non-crystalline SiO2 with 4.1 surface OH groups per square nanometer, (2,4-dimethylpentadienyl)(ethylcyclopentadienyl)ruthenium adsorbed on a full inhibitor layer of bis(dimethylamino)dimethylsilane (bound by SiMe2(NMe2)2 + H* → SiC4H12N* + C2H7N; 2.1 per nm²), 1.45 nm² slab cell, gas phase at 10 Pa
functional: transition-state theory on rev-vdW-DF2//r2SCAN+rVV10
remark: not checked against measurements; one patch of a glass that a learned potential made; the slab has a lower form; with estimated vibrations
log10 of the equilibrium fractional coverage by the intact molecule, ignoring reactions (250 °C): -8.5

NH2/NH-terminated amorphous Si3N4 (4.3 NH2/nm², 4.3 NH/nm²), (1,3-cyclohexadiene)(p-cymene)ruthenium adsorbed on a full inhibitor layer of acetylacetone (enol) (bound by Hacac + NH2* → C5H7O2* + NH3; 3.4 per nm²), less one molecule per cell,, 1.16 nm² slab cell, gas phase at 10 Pa
functional: transition-state theory on HSE06-D3(BJ)//r2SCAN+rVV10
remark: not checked against measurements; crowded by its periodic images; one patch of a glass that a learned potential made; the slab has a lower form; with estimated vibrations
log10 of the equilibrium fractional coverage by the intact molecule, ignoring reactions (250 °C): -8.0